## indium oxybromide/bismuth oxybromide bilayer
HSE06 with r²SCAN's spin-orbit shift results
calculated band gap Eg of BiOBr: 3.08 eV
calculated band gap Eg of InOBr: 3.65 eV

## NiVTe2 (space group P-3m1)
r2SCAN results
maximum local moment m_max: 2.41 Bohr magnetons
μ_0M_s: 0.00 T
absolute value of the spin polarization at EF: 0.00 %

## monoclinic scandium tantalate (110) with an orthorhombic barium zinc fluoride (010) overlayer
r²SCAN+rVV10 with HSE06 band edges results
VBO (BaZnF4 − ScTaO4): -1.60 eV
CBO (BaZnF4 − ScTaO4): -0.222 eV

## β-FeSi2(110) with a trigonal Mg3Nb6O11(10-10) overlayer
r²SCAN+rVV10 with HSE06 band edges results
VBO (Mg3Nb6O11 − FeSi2): -0.346 eV
CBO (Mg3Nb6O11 − FeSi2): -0.787 eV

## I4/mcm Fe2B(101) on Fm-3m LiI(100)
r²SCAN+rVV10 results
remark: this method failed a lab check: work of separation
ideal work of separation: 0.579 J m-2

## scandium/amorphous hafnium silicate
r2SCAN results
remark: a learned potential made the glass
vacuum work function of the electrode cleaved from the insulator: 2.99 eV
unrelaxed work of adhesion: 3.91 J m-2

## fcc silver(110) on top of phase III potassium nitrate (11-20), lattice match 2
r²SCAN+rVV10 results
remark: this method failed a lab check: work of separation
ideal work of separation: 0.339 J m-2

## zircon-type hafnium silicate (100) on top of tetragonal silver indium selenide (101)
r²SCAN+rVV10 results
ideal work of separation: 0.444 J m-2
shortest film–substrate distance: 2.22 Å
interface dipole potential: -0.0374 eV

## YAl2Si2(10-13) slab (space group P-3m1)
r2SCAN results
E_vac − EF: 4.19 eV

## Ir3Hf/amorphous hafnium silicate
r²SCAN with HSE06 band edges results
remark: a learned potential made the glass; doubtful
Schottky barrier Φp: 4.37 eV

## NiTeO4 (space group P21/c)
r²SCAN+U results
atomic volume: 11.0 Å³ per atom

## Pmmn Cu3Sn(001) on I-42d CdGeAs2(110)
r²SCAN+rVV10 results
remark: this method failed a lab check: work of separation
ideal work of separation: 1.29 J m-2

## hexagonal tantalum disulfide (0001) on top of hexagonal molybdenum disulfide (0001)
r²SCAN+rVV10 results
shortest film–substrate distance: 3.51 Å
interface dipole potential: 0.504 eV

## bcc tantalum(100) on top of monoclinic bismuth vanadate (010)
r²SCAN+rVV10 results
shortest film–substrate distance: 1.99 Å
interface dipole potential: -1.34 eV

## orthorhombic scandium(III) sulfide (001) on top of cubic barium stannate (110)
r²SCAN+rVV10 results
ideal work of separation: 1.35 J m-2
shortest film–substrate distance: 2.00 Å
interface dipole potential: 0.733 eV

## cubic gallium nitride (110) with a trigonal MgO2H2(0001) overlayer, lattice match 3
r²SCAN+rVV10 with HSE06 band edges results
VBO (MgO2H2 − GaN): -2.05 eV
CBO (MgO2H2 − GaN): 1.49 eV